{"formula": "amorphous In-Zn oxide (In:Zn = 2:1)", "case": "O atom (of a hydroxyl; neighbours Zn at 2.05 Å (which has 4 O), In at 2.21 Å (5 O), In at 2.26 Å (4 O); H at 0.975 Å; 0.97 Å from the defect) at interstitial H (charge -1; as a hydroxyl; nearest metals Zn at 2.5 Å, Zn at 2.6 Å, Zn at 2.6 Å, In at 2.7 Å and In at 2.8 Å)", "xc": "LAK on r2SCAN geometries", "remark": "such values missed their lab check; a learned potential made the glass; it may ionize in a larger cell; metals trap two of the electrons, and in HSE06 such forms are almost never as stable as charge +1", "quadrupole coupling C_Q of ¹⁷O [MHz]": -6.77, "field-gradient asymmetry η": 0.54}
{"formula": "amorphous Ga-Zn mixed oxide with a molar Ga-to-Zn ratio of 5:1", "case": "O atom (bonded to 2 Ga and 1 Zn at 1.83 to 2.05 Å) (the lower in coupling of 2 such), defect-free, melt-quenched sample 4", "xc": "r2SCAN", "remark": "such values missed their lab check; a learned potential made the glass", "quadrupole coupling C_Q of ¹⁷O [MHz]": 4.85, "field-gradient asymmetry η": 0.34}